formula; space group; case; theory; theoretical bandgap [eV]
(100) CaCuPtGe2 surface; I-4m2, #119; 4.2 Å slab; HSE12+SOC; 0.00